Calculations on MoNbN2 (P3m1, trigonal) with PET-OMat-S (machine-learned potential) yield a modulus of rigidity (Hill average) of 207.1 GPa, a Young's modulus (Voigt–Reuss–Hill average) of 513.3 GPa, an elastic stiffness constant C11 of 560.6 GPa, an elastic stiffness constant C12 of 202.3 GPa, an elastic stiffness constant C13 of 181.6 GPa and an elastic stiffness constant C33 of 715.9 GPa.
Calculations on Sn9Si7 (Cm, monoclinic) with LDA yield a modulus of rigidity (Hill average) of 39.88 GPa, a Young's modulus (Voigt–Reuss–Hill average) of 98.78 GPa, a polycrystalline Poisson's ratio ν (Hill average) of 0.238 and a Vickers hardness predicted by an empirical model of 6.022 GPa.